Simulation summary

When the reaction Cu(dmap)2* → Cu(CH3N(CH3)CH2C(CH3)O)(dmap)* + H* on Al/Cu-terminated η2-CuAl(001) (axes b < c < a) (dmap: 1-dimethylamino-2-propoxide) is calculated with harmonic transition-state theory on optB88-vdW//rev-vdW-DF2 (remark: the same calculation in rev-vdW-DF2 missed its lab check on barriers; it probably has a faster way to split), the decadic logarithm of the forward rate coefficient in s⁻¹ at 200 °C is -3.2, the decadic logarithm of the forward rate coefficient in s⁻¹ at 300 °C is -0.1, the decadic logarithm of the forward rate coefficient in s⁻¹ at 400 °C is 2.1, the log10 of the reverse reaction rate per site in s⁻¹ at unit coverages and 300 °C is 4.2 and the common logarithm of the reaction probability per molecule striking the surface from the gas at 300 °C is 0.0.
When the (Hf_Al + Hf_Al) complex in theta-Al2O3 (charge +1, spin 1/2, on the Al site with 6 O at a mean 1.93 Å and the Al site with 6 O at a mean 1.93 Å, about Cs symmetry, nucleus: Al with 4 O at 1.74 to 1.78 Å, 3.28 Å from the atom with the most spin, mean of 2 alike) is calculated with PBEsol on HSE06 geometries (remark: the sign means little, as η is near 1), the quadrupole coupling constant CQ(²⁷Al) is 8.19 MHz.
We ran TASK on r²SCAN geometries on GaN (P63mc) with Pb on 1.39% of the Ga sites (6.1×10²⁰ cm⁻³) (periodic array of neutral dopants, at the undoped r2SCAN lattice, no spin-orbit coupling) (remark: not checked against measurements; the conduction band edge is ill-defined) and found that its doping-induced shift of the lowest sublevel of the split Ec (minority spin, ↓) is -0.378 eV, its spectral weight of the lowest level of the split conduction band edge (minority spin) is 58 %, its doping-induced shift of the second-lowest level of the split conduction band edge (minority spin) is 0.391 eV and its CBM spectral weight in the second lowest of its split levels (minority spin) is 41 %.
When the reaction In* + 3 F* + H2O(g) → In vacancy + InF2(OH)(g) + HF(g) at a top In atom (originally bonded to 3 O and 3 F) on bixbyite-structure In2O3(111) fluorinated to 3.4 F per nm² (surface area of 1.78 nm² per cell) is calculated with r²SCAN+rVV10 (remark: this method missed its lab check on which materials etch), the energy change of the overall reaction per etched atom is 6.89 eV.
We ran HSE06 hybrid DFT on the (Cl_O + Ga_Zr) complex in monoclinic ZrO2 (charge -1, spin 1/2, on the O site with 3 Zr at a mean 2.09 Å, about C1 symmetry, nucleus: Zr with 7 O at 2.03 to 2.32 Å, 3.97 Å from the atom with the most spin) (remark: not checked against measurements; this charge is never the stable one) and found that its quadrupolar coupling constant of ⁹¹Zr is -30.7 MHz and its EFG asymmetry parameter η is 0.35.
When the point defect Pd_Ga in beta-Ga2O3 (C2/m, monoclinic) (charge -1, spin 1, on the Ga site with 6 O at a mean 2.00 Å, about Cs symmetry, nucleus: Ga with 6 O at 1.89 to 2.09 Å, 3.06 Å from the atom with the most spin, mean of 2 alike) is calculated with HSE06 hybrid DFT, the ⁶⁹Ga quadrupole coupling constant is -7.74 MHz, the EFG asymmetry parameter η is 0.80, the net unpaired spin inside the atomic Voronoi polyhedron is -0.001 electrons, the s-projected spin magnetization within the atom's PAW sphere is -0.001 electrons and the p-projected spin magnetization within the atom's PAW sphere is -0.001 electrons.
We ran r2SCAN meta-GGA on a Zn atom (bonded to 4 O; 3.43 Å from the defect) at interstitial H (charge -1; as a hydroxyl; nearest metals Zn at 2.3 Å, In at 2.5 Å, Zn at 2.6 Å, In at 2.8 Å and In at 2.8 Å) in a-In–Ga–Zn–O with cation ratio In:Ga:Zn = 2:1:3 (remark: such values missed their lab check; a learned potential made the glass; it may ionize in a larger cell; metals trap two of the electrons, and in HSE06 such forms are almost never as stable as charge +1) and found that its C_Q (e²qQ/h) of ⁶⁷Zn is 12.5 MHz and its EFG asymmetry parameter η is 0.38.
We ran rev-vdW-DF2 on the reaction Ti(N(CH3)2)4* → Ti(N(CH3)2)3* + N(CH3)2* on Si-terminated C54-TiSi2(111) precovered with 5.5 I per nm² (1.82 nm² cell) (remark: the barrier may be too high, as the path starts above the reactants' lowest state; the layer rearranges into a higher form than its reference, and a lower one may exist) and found that its Ti-N separation at the saddle point for the dissociating bond is 3.21 Å, its absolute value of the transition-state imaginary frequency, frozen slab is 16 cm^-1, its net charge on the adsorbate at the saddle point (Bader partitioning) is -0.06 e and its change in forward activation energy on including zero-point energy is 0.11 eV.
We ran r2SCAN meta-GGA on a suspended 0.56 nm diameter [110]-oriented nanowire of HfAl3 (I4/mmm, tetragonal) (tI8 D0₂₂ lattice, 8 atoms per period along the axis, as Al6Hf2) (remark: partly reconstructed from the ideal cut; magnetic here, unlike the bulk, perhaps spuriously; functionals differ widely on its moments) and found that its largest atomic moment, m_max is 0.27 μB, its minimum local magnetic moment (negative if antiparallel to the largest) is -0.01 μB and its sum of local magnetic moments per 8-atom cell is 0.60 μB.
When the splitting of surface-bound CH3OH into surface-bound CH3O and one hydrogen adatom on rhodium (211) precovered with methylcyclopentadienyl at an areal density of 1.7 nm⁻² (in-plane cell area 1.78 nm²) is calculated with harmonic transition-state theory on r²SCAN+rVV10//rev-vdW-DF2 (remark: the same calculation in rev-vdW-DF2 missed its lab check on clean surfaces' barriers; the layer has a lower arrangement that the search missed; the slab's lower magnetic state isn't used), the decadic logarithm of the forward rate coefficient in s⁻¹ at 200 °C is 8.6, the decadic logarithm of the forward rate coefficient in s⁻¹ at 300 °C is 9.3, the decadic logarithm of the forward rate coefficient in s⁻¹ at 400 °C is 9.9 and the log10 of the reverse reaction rate per site in s⁻¹ at unit coverages and 300 °C is 3.7.
When gaseous Si(SiH3)3 (name: tris(silyl)silicon) is calculated with binary-encounter-Bethe (BEB) theory on G0W0 levels//ωB97X-D3(BJ) (remark: not checked against measurements), the position of the maximum in the electron ionisation cross-section is 56 eV.
We ran r2SCAN meta-GGA on an added Mo atom in a-SiCN:H (H content 21 at.%) (charge +2 e, most stable site in each amorphous cell, cell-averaged) (remark: the glass is a bond-switching model; the guest binds to a flaw of the glass in some cells) and found that its Mo Bader charge is 1.29 e and its net magnetic moment (spin) is 1 μB.